{"formula": "amorphous InGaZnO4 of low density (4.75 g/cm³)", "case": "O atom (bonded to 1 In and 2 Ga; 3.31 Å from the defect) at interstitial H (charge +1; as a hydroxyl; nearest metals Ga at 2.6 Å, In at 2.8 Å, Ga at 2.9 Å, Zn at 3.0 Å and Zn at 3.4 Å)", "xc": "r²SCAN", "remark": "such values missed their lab check; a learned potential made the glass", "¹⁷O quadrupolar coupling constant C_Q [MHz]": 4.10, "EFG tensor asymmetry": 0.15}